Calculations on marcasite-type FeSe2 (Pnnm) (+1% biaxial strain in the (010) plane) with WC yield a ΔE vs. the undeformed cell of 3.256 meV per atom and an average of the two in-plane principal stresses (tension taken as positive) of 3.069 GPa.
With DFT-PBE, we obtain for WO3 (Cmcm) (+0.8% biaxial strain in the (010) plane) a ΔE vs. the undeformed cell of 1.674 meV per atom and an average of the two in-plane principal stresses (tension taken as positive) of 2.539 GPa.
With DFT-PBEsol, we obtain for cubic perovskite cesium lead bromide (uniaxial [110] strain of +2%) a ΔE vs. the undeformed cell of 0.662 meV per atom and a stress along the uniaxial loading direction (positive for tension) of 0.278 GPa.
Calculations on K2Ag2SeTe (P4mm) (+2% biaxial strain in the (001) plane) with DFT-PBEsol yield a ΔE vs. the undeformed cell of 2.377 meV per atom and an average of the two in-plane principal stresses (tension taken as positive) of 0.820 GPa.
Calculations on PbCd5Se6 (P3m1) (-1.2% biaxial strain parallel to (0001)) with DFT-PBE yield a ΔE vs. the undeformed cell of 2.171 meV per atom and an average of the two in-plane principal stresses (tension taken as positive) of -0.816 GPa.
With RPBE, we obtain for InGaAl2O6 (R3) (uniaxial [0001] strain of -2%) a ΔE vs. the undeformed cell of 3.509 meV per atom and a stress along the uniaxial loading direction (positive for tension) of -5.430 GPa.
Calculations on cadmium germanium arsenide (Amm2) (-1% biaxial strain parallel to (001)) with SevenNet-0 (machine-learned potential) yield a ΔE vs. the undeformed cell of 0.388 meV per atom and an average of the two in-plane principal stresses (tension taken as positive) of -0.237 GPa.
With DFT-PBE, we obtain for ZnSiO3 (Ibam) (-0.75% biaxial strain in the (001) plane) a ΔE vs. the undeformed cell of 0.842 meV per atom and an average of the two in-plane principal stresses (tension taken as positive) of -1.044 GPa.
With PET-OMAD-S (machine-learned potential), we obtain for Cd2Sb2O7 (Fd-3m) (+3% uniaxial strain along [001]) a ΔE vs. the undeformed cell of 6.671 meV per atom and a stress along the uniaxial loading direction (positive for tension) of 5.784 GPa.
With PET-MAD-S 1.6 (machine-learned potential), we obtain for HfPtSi (F-43m) (+2% biaxial strain parallel to (110)) a ΔE vs. the undeformed cell of 12.38 meV per atom and an average of the two in-plane principal stresses (tension taken as positive) of 5.143 GPa.
With rev-vdW-DF2, we obtain for a sheet of Hf3TiSe8 (+1% uniaxial strain in its plane, at right angles to a shortest lattice vector, other dimensions held) a ΔE vs. the undeformed cell of 0.855 meV per atom and a σ_2D (uniaxial, tensile positive) of 0.721 N/m.
With DFT (r2SCAN), we obtain for Ba2TiSnO6 (P4/mmm) (+3% biaxial strain in the (001) plane) a ΔE vs. the undeformed cell of 21.98 meV per atom and an average of the two in-plane principal stresses (tension taken as positive) of 8.566 GPa.
Calculations on PtPdSi2 (Pmn21) (+2.25% shear strain between [001] and [100]) with CHGNet 0.3.0 (machine-learned potential) yield a ΔE vs. the undeformed cell of 0.436 meV per atom and a shearing stress of 0.401 GPa.
Calculations on cubic barium zirconate (Pm-3m) (uniaxial [110] strain of -0.8%) with DFT-PBEsol yield a ΔE vs. the undeformed cell of 0.747 meV per atom and a stress along the uniaxial loading direction (positive for tension) of -1.901 GPa.
With PET-MAD-S 1.6 (machine-learned potential), we obtain for TaW2Mo2 (Cm) (applied [010]–[100] shear of +1.12%) a ΔE vs. the undeformed cell of 0.588 meV per atom and a shearing stress of 1.069 GPa.
With MACE-MPA-0 (machine-learned potential), we obtain for WMo2GeSi5 (Cm) ([010] axis strained by -3.6%, remaining dimensions unchanged) a ΔE vs. the undeformed cell of 32.72 meV per atom and a stress along the uniaxial loading direction (positive for tension) of -21.87 GPa.
With MACE-MPA-0+D3(BJ) (machine-learned potential), we obtain for WMoSe2Te2 (P-6m2) ((0001)-plane biaxial strain: +2.4%, cell clamped out of plane) a ΔE vs. the undeformed cell of 14.36 meV per atom and an average of the two in-plane principal stresses (tension taken as positive) of 4.184 GPa.
Calculations on W3MoO12 (I4mm) (uniaxial [110] strain of +2%) with PET-OMat-S (machine-learned potential) yield a ΔE vs. the undeformed cell of 3.793 meV per atom and a stress along the uniaxial loading direction (positive for tension) of 4.234 GPa.
With CHGNet 0.3.0 (machine-learned potential), we obtain for Ti8Al4CN3 (P-3m1) (-2% biaxial strain in the (0001) plane) a ΔE vs. the undeformed cell of 7.134 meV per atom and an average of the two in-plane principal stresses (tension taken as positive) of -4.811 GPa.
Calculations on RbCd4As3 (R-3m) (-1% biaxial strain parallel to (0001)) with DFT-PBE yield a ΔE vs. the undeformed cell of 1.837 meV per atom and an average of the two in-plane principal stresses (tension taken as positive) of -0.901 GPa.
With DFT (LDA), we obtain for LiSbS2 (C2/c) (uniaxial [010] strain of +0.8%) (remark: doubtful) a ΔE vs. the undeformed cell of 0.303 meV per atom and a stress along the uniaxial loading direction (positive for tension) of 0.634 GPa.
With DFT-PBE, we obtain for GaSc2AlB2N6 (Cm) (-1% uniaxial strain along [100]) a ΔE vs. the undeformed cell of 0.592 meV per atom and a stress along the uniaxial loading direction (positive for tension) of -1.725 GPa.
With EAM (force field), we obtain for CoCuAl3 (P3m1) (+2% biaxial strain in the (11-20) plane) a ΔE vs. the undeformed cell of 1.837 meV per atom and an average of the two in-plane principal stresses (tension taken as positive) of 0.761 GPa.
Calculations on Ba2ZrTiO6 (P4/mmm) (-0.75% biaxial strain parallel to (001)) with DFT-PBE yield a ΔE vs. the undeformed cell of 1.809 meV per atom and an average of the two in-plane principal stresses (tension taken as positive) of -2.534 GPa.
With PET-OMat-S (machine-learned potential), we obtain for TaTiSi2 (R-3m) (-2% biaxial strain parallel to (0001)) a ΔE vs. the undeformed cell of 3.505 meV per atom and an average of the two in-plane principal stresses (tension taken as positive) of -1.823 GPa.
With PET-OMat-S (machine-learned potential), we obtain for CaTiCo10 (P6/mmm) (-3% biaxial strain parallel to (0001)) a ΔE vs. the undeformed cell of 19.51 meV per atom and an average of the two in-plane principal stresses (tension taken as positive) of -8.435 GPa.
Calculations on HfZrGe2O8 (P2) (applied [010]–[001] shear of +1.12%) with DFT-PBEsol yield a ΔE vs. the undeformed cell of 0.135 meV per atom and a shearing stress of 0.367 GPa.
With PET-OMat-S (machine-learned potential), we obtain for Ta2W3CN4 (P-6m2) (+2% biaxial strain in the (11-20) plane) a ΔE vs. the undeformed cell of 17.10 meV per atom and an average of the two in-plane principal stresses (tension taken as positive) of 12.61 GPa.
With MEAM (force field), we obtain for L12-ordered CuPt3 (applied [110]–[001] shear of +2.4%) a ΔE vs. the undeformed cell of 1.836 meV per atom and a shearing stress of 1.706 GPa.
Calculations on Li2ClI (R-3m) ((10-10)-plane biaxial strain: -3.6%, cell clamped out of plane) with DFT-PBE yield a ΔE vs. the undeformed cell of 11.46 meV per atom and an average of the two in-plane principal stresses (tension taken as positive) of -2.515 GPa.
With MACE-MPA-0 (machine-learned potential), we obtain for AsNbO4 (Pna21) (+0.8% uniaxial strain along [001]) a ΔE vs. the undeformed cell of 0.352 meV per atom and a stress along the uniaxial loading direction (positive for tension) of 0.979 GPa.
Calculations on Co4Ni3Cu (Pmmm) (+3% uniaxial strain along [010]) with PET-OMat-S (machine-learned potential) yield a ΔE vs. the undeformed cell of 5.339 meV per atom and a stress along the uniaxial loading direction (positive for tension) of 5.423 GPa.